Simulation summary

* triclinic V₃MoS₈ (P1, No. 1), substitutional N impurity at the S site (N(S)) (site 5 of 8), substituted fraction x = 1/16: HSE06+D3(BJ) cell spin magnetic moment 3 Bohr magnetons, maximum spin magnetic moment on a single atom 0.958 Bohr magnetons
* akimotoite (magnesium metasilicate) (R3̄, No. 148), substitutional Re impurity at the Si site (Re(Si)), substituted fraction x = 1/8: optB86b-vdW cell spin magnetic moment 3 Bohr magnetons, maximum spin magnetic moment on a single atom 2.356 Bohr magnetons
* mullite-type Al₄Bi₂O₉, substitutional Hg impurity at the Al site (Hg(Al)) (6-fold site), substituted fraction x = 1/8: DFT (r2SCAN) (remark: doubtful) cell spin magnetic moment 0.500 Bohr magnetons, maximum spin magnetic moment on a single atom 0.130 Bohr magnetons
* rhombohedral Al₃Ga₂P₂Sb₃ (R3m, No. 160), neutral Ga vacancy (V(Ga)) (site 1 of 2), supercell of 40 atoms: DFT (r2SCAN) (remark: doubtful: the moment doesn't fit the electron count, so bands are partly filled on this k-mesh) cell spin magnetic moment 0.778 Bohr magnetons, maximum spin magnetic moment on a single atom 0.286 Bohr magnetons
* pyrite-type PbO2 (Pa-3), Ru substituting for Pb, 1 in 8: DFT-PBEsol (remark: doubtful: the moment doesn't fit the electron count, so bands are partly filled on this k-mesh) cell spin magnetic moment 2.469 Bohr magnetons, maximum spin magnetic moment on a single atom 1.302 Bohr magnetons
* chalcopyrite copper aluminum diselenide, substitutional Sc impurity at the Cu site (Sc(Cu)), substituted fraction x = 1/8: DFT (r2SCAN) (remark: doubtful: the moment doesn't fit the electron count, so bands are partly filled on this k-mesh) cell spin magnetic moment 1.556 Bohr magnetons, maximum spin magnetic moment on a single atom 0.769 Bohr magnetons
* trigonal Al₂GaSc₃N₆ (P3m1, No. 156), substitutional C impurity at the N site (C(N)) (site 6 of 6), substituted fraction x = 1/18: BEEF-vdW cell spin magnetic moment 1 Bohr magnetons, maximum spin magnetic moment on a single atom 0.334 Bohr magnetons
* cobalt(III) chloride, neutral Cl vacancy (V(Cl)) in a sheet, supercell of 32 atoms: DFT (r2SCAN) cell spin magnetic moment 17 Bohr magnetons, maximum spin magnetic moment on a single atom 2.853 Bohr magnetons